| compound | space group | system | theory | remark | result |
|---|---|---|---|---|---|
| Ag2SbAlTe4 | C2, monoclinic | - | PET-OMat-S (machine-learned potential) | - | isotropic shear modulus μ (Hill approximation) 6.93 GPa; isotropic Young's modulus in the Voigt–Reuss–Hill (VRH) scheme 19.58 GPa; Voigt-Reuss-Hill Poisson ratio ν_VRH 0.412; longitudinal acoustic velocity (polycrystalline average) 2.982 km s⁻¹; transverse acoustic velocity vT in polycrystalline form 1.152 km s⁻¹; elastic Debye temperature θD 119.2 K |
| LaSiNbO6 | P-31c, trigonal | - | SevenNet-l3i5 (machine-learned potential) | - | C44 54.36 GPa; Voigt-Reuss-Hill Poisson ratio ν_VRH 0.329; longitudinal acoustic velocity (polycrystalline average) 6.738 km s⁻¹; transverse acoustic velocity vT in polycrystalline form 3.402 km s⁻¹; elastic Debye temperature θD 483.9 K |
| Na2AuBi3ZrS8 | C2/m, monoclinic | - | DFT-r2SCAN | - | formation energy -0.85 eV/atom |
| YAgO2 (yttrium silver oxide) | P6_3/mmc, hexagonal | - | PET-MAD-S 1.6 (machine-learned potential) | - | C44 13.23 GPa; Voigt-Reuss-Hill Poisson ratio ν_VRH 0.358 |
| C8H10N2O3 | Cc, monoclinic | - | PET-OMat-S+D3(BJ) (machine-learned potential) | doubtful: it relaxed to a cell whose proportions differ from the given one's by over 8% | lowest optical phonon frequency at Γ (imaginary shown as negative) 51.61 cm^-1 |
| TlHgF3 (thallium mercury fluoride) | Pm-3m, cubic | - | DFT-HSE06 | doubtful: two programs disagree under PBEsol | formation energy -1.61 eV/atom |
| BaSrCrNbO6 | F-43m, cubic | spins alternating (111) planes | DFT-PBEsol | - | V/N 12.4 Å3/atom |
| Hf2Co | I4/mcm | - | rMS-RPBEl | - | formation energy -0.30 eV/atom |
| Pu4BiN3 (plutonium bismuth nitride) | Pm-3m, cubic | - | v2-sregTM | - | theoretical band gap Eg 0.00 eV |
| Ag-Au-Fe compound AgAu2Fe4 | Cmmm, orthorhombic | - | MS-B86bl | - | magnetic moment per atom 1.57 μ_B/atom |
| Er-Li-Au compound ErLi2Au3 | P4/mmm, tetragonal | - | SevenNet-l3i5 (machine-learned potential) | not the ground state | compression modulus 65 GPa |
| Ni-Ag-Cu-Al compound Ni3AgCu2Al2 | Pmmm, orthorhombic | - | DFT-r2SCAN | - | V/N 12.1 Å3/atom |
| Al3Ga3S6TeSe2 | Cm, monoclinic | +3% biaxial strain in the (001) plane | BLYP+D3(BJ) | doubtful | electron effective mass m* 0.29 m0 |
| Co5NiCu | I4mm | - | DFT-r2SCAN | - | magnetic moment per atom 1.39 μ_B/atom |
| SrLiAs (strontium lithium arsenide) | P6_3/mmc, hexagonal | - | DFT-PBEsol | - | unit-cell parameter a 4.464 Å; c-axis lattice parameter 8.040 Å; calculated density 4.057 g/cm³; mean nearest-neighbour distance 2.808 Å |
| Ru-Co-Ni-In compound RuCo4NiIn2 | R-3m, rhombohedral | - | DFT-r2SCAN | - | density of electronic states g(E) within roughly 0.2 eV on either side of the Fermi level 0.512 states/eV per atom; spin polarisation near the Fermi level -26.14 %; highest spin moment of any atom 1.643 Bohr magnetons |
| Ni3Ag2Cu2 | C2/m | - | DFT (LDA) | - | density of electronic states g(E) within roughly 0.2 eV on either side of the Fermi level 1.008 states/eV per atom; highest spin moment of any atom 0.000 Bohr magnetons |
| Sr-Sc-Ga compound SrSc4Ga5 | P4/mmm, tetragonal | - | BEEF-vdW | - | formation energy -0.52 eV/atom |
| beta-Fe2PO5 | - | - | SCAN+rVV10 | not the ground state | magnetic moment per atom 1.12 μ_B/atom |
| Au3AgPb4 | R3m | - | LAK | - | V/N 27.9 Å3/atom |
| Ta4VW5 | P4/mmm | - | DFT-HSE06 | - | V/N 16.3 Å3/atom |
| Cd4Ga6O12S | I-43m, cubic | - | DD-r2SCANH | - | theoretical smallest direct gap 4.576 eV; median photon energy hν for optical transitions 11.13 eV |
| W-Mn-Fe-Ga compound WMnFeGa | P-43m, cubic | - | TPSS | doubtful: it includes the strain energy of another functional's geometry | ΔE relative to the F-43m configuration 34.27 meV per atom |
| Cd3HgS3Se | P4/mmm, tetragonal | - | PET-MAD-S 1.6 (machine-learned potential) | without LO-TO splitting | ω_max(Γ) 244 cm^-1 |